DFT results

With HSE06 hybrid DFT, we obtain for the YWN3(100) surface in #40 (3.7 Å thick) an ionization energy of 4.87 eV.
With r2SCAN meta-GGA, we obtain for the (010) surface of CsCuAs in C2/m (6.2 Å film) an ionization energy of 3.06 eV.
With DFT (PBEsol), we obtain for the CsBr3(11-20) surface in #166 (6.4 Å thick) an ionization energy of 6.55 eV.
With r2SCAN+D4, we obtain for the Al5NAs4(010) surface in #8 (5.8 Å thick) an ionization energy of 5.50 eV.
With HSE06 hybrid DFT, we obtain for the Sn2Ge3SeTe4(100) surface in #44 (8.4 Å thick) an ionization energy of 4.73 eV.
With HISS, we obtain for the MgZn2O3(110) surface in #20 (12.9 Å thick) an ionization energy of 7.63 eV.
With HSEsol, we obtain for the (100) surface of In4GaAs5 in I-4 (14.2 Å film) an ionization energy of 5.01 eV.
Calculations on the Ca2AlGeAs(010) surface in #11 (16.9 Å thick) with r2SCAN meta-GGA yield an ionization energy of 3.79 eV.
Calculations on a (010) film of AcLaS4 (about 8 Å thick (on the ordered crystal's own axes), with Y for the outermost Ac) with DFT (PBEsol) yield an ionization energy of 4.62 eV.
With DFT (PBEsol), we obtain for the (001) surface of AgGaOS in P21/c (8.7 Å film) an ionization energy of 6.19 eV.
Calculations on the YCuS2(100) surface in #62 (6.6 Å thick) with SOGGA yield an ionization energy of 5.28 eV.
Calculations on the InGa4AsSb4(010) surface in #8 (8.6 Å thick) with r2SCAN meta-GGA yield an ionization energy of 4.83 eV.
Calculations on the Cs3AuGe4(100) surface in #59 (10.7 Å thick) with r2SCAN meta-GGA yield an ionization energy of 2.51 eV.
Calculations on the (010) surface of CdHg2S3 in Cc (6.2 Å film) with PBEsol+D3(BJ) yield an ionization energy of 5.60 eV.
Calculations on the LaAgO(100) surface in #129 (6.0 Å thick) with HISS+SOC yield an ionization energy of 2.21 eV.
Calculations on the SrPtO3(110) surface in #63 (9.2 Å thick) with HSE06 hybrid DFT yield an ionization energy of 5.58 eV.
With HISS, we obtain for the BaAu2SnS4(010) surface in #23 (11.5 Å thick) an ionization energy of 6.86 eV.
Calculations on the KNaPdS2(010) surface in #36 (5.5 Å thick) with r2SCAN meta-GGA yield an ionization energy of 2.97 eV.
With HSE06 hybrid DFT, we obtain for a (11-20) film of CdInPSe (≈8-Å-thick layer with the outermost P substituted by As, indices in the ordered crystal's lattice basis) an ionization energy of 5.80 eV.
Calculations on the BeAg2SnS4(100) surface in #121 (13.1 Å thick) with r2SCAN meta-GGA yield an ionization energy of 5.46 eV.
With HSE06 hybrid DFT, we obtain for a V(Sr)⁰ center in a sheet of SrGe2As2 (supercell of 35 atoms) an ionization energy of 4.95 eV.
Calculations on the SrS3(100) surface in #113 (6.7 Å thick) with HSE06 hybrid DFT yield an ionization energy of 6.02 eV.
With HSE06 hybrid DFT, we obtain for the LuYO4(010) surface in #8 (9.1 Å thick) an ionization energy of 4.92 eV.
With HISS, we obtain for the Mg4MnSTe4(100) surface in #82 (19.7 Å thick) an ionization energy of 5.94 eV.